crystal & symmetry & system & functional & result \\
\hline
Zn$_{2}$HgTe$_{3}$ & I2$_{1}$2$_{1}$2$_{1}$ & - & PBEsol+D3(BJ) & density of states within about 0.4 eV of the Fermi level 0.063 states/eV per atom \\
Se2F & C2/m & - & DFT-LDA & volume 17.7 Å³/atom \\
Mg3ZnTe4 & P-43m & - & r²SCAN & volume 32.4 Å³/atom \\
SrCaNI & P-3m1 & -1.5% biaxial strain in the (0001) plane, other dimensions held & PBE0+SOC & theoretical smallest direct gap 3.741 eV \\
MgHgSe2 & I-42d & +1% uniaxial strain along [001] & PET-OMat-S (machine-learned potential) & volume 28.8 Å³/atom \\
Ir$_{3}$Si & I4/mcm & - & DFT-LDA & volume 13.4 Å³/atom \\
AgScGeO4 & I-4 & on the lattice of AgAlGeO4 & HSE & theoretical smallest direct gap 3.962 eV \\
GaAl$_{2}$As$_{3}$ & P31m & - & DD-r²SCANH & theoretical band gap 2.09 eV \\
CaPt3Al2 & P6/mmm & - & GAM & formation energy -0.65 eV/atom \\
In$_{2}$AlNSb$_{2}$ & P3m1 & - & GGA-PBEsol & density of states within about 0.2 eV of the Fermi level 0.223 states/eV per atom; shear modulus (Hill average) 17.79 GPa; Young's modulus (Hill average) 48.16 GPa; elastic constant C11 73.36 GPa; elastic constant C12 41.40 GPa; elastic constant C13 39.62 GPa \\
Mg$_{2}$GaPN$_{4}$ & Pmn2$_{1}$ & - & PET-OMat-S (machine-learned potential) & bulk modulus 152 GPa \\
Fr$_{2}$AsOClF$_{4}$ & I4mm & - & GGA-PBEsol & formation energy -2.11 eV/atom \\
CoPtGe & F-43m & on the lattice of RhPtGe & HSE & theoretical band gap 0.00 eV \\
Hf$_{2}$Zr$_{2}$CN$_{3}$ & Pmmm & - & PET-MAD-S 1.6 (machine-learned potential) & bulk modulus 214 GPa \\
YPd$_{5}$Ge & P4/mmm & - & r²SCAN & formation energy -0.76 eV/atom \\
MnCo$_{3}$Ga$_{4}$ & P4/mmm & +3% uniaxial strain along [001] & PBEsol+SOC & density of states within about 0.2 eV of the Fermi level 0.531 states/eV per atom; largest spin moment on one atom 2.609 μB; largest orbital moment on one atom, in size 0.026 μB \\